Q: What does DFT-PBEsol give for hexagonal CrNi5 (10-10) (No. 189) (11.0 Å thin film)?
A: The calculated bandgap is 0.0 eV.

Task: estimate the optPBE-vdW result for rhombohedral NOTi6 (No. 148).
Answer: electronic density of states near the Fermi level (within about 0.4 eV) 0.778 states/eV per atom

Q: What does hybrid DFT (HSE06) give for Mn incorporated on the Si sublattice (Mn_{Si}) in magnesium metasilicate post-perovskite (No. 63) (1 out of 6)?
A: The substitution energy E_sub is 3.3 eV.

Task: estimate the HSE06+D3 result for a two-dimensional structure of trigonal S6Sn2Te (No. 162) (N = 4 layers).
Answer: calculated bandgap 1.6 eV

Q: What does MS0 give for B substituting for C in W2Cr2CN3 (P-6m2) (1 in 4)?
A: The substitution energy E_sub is -0.5 eV.

Q: What does hybrid DFT (HSE06) give for trigonal CGe3Si4 (11-20) (No. 156) (3.7 Å thin film)?
A: The calculated bandgap is 1.2 eV.

Q: What does SCAN+rVV10 give for orthorhombic MgSnSr (100) (No. 62) (12.1 Å thin film) (remark: doubtful)?
A: The work function is 4.2 eV.

Task: estimate the WC result for Pb substituting for Al in Hf2ZrAl (P4/mmm) (1 in 8).
Answer: electronic density of states near the Fermi level (within about 0.4 eV) 0.875 states/eV per atom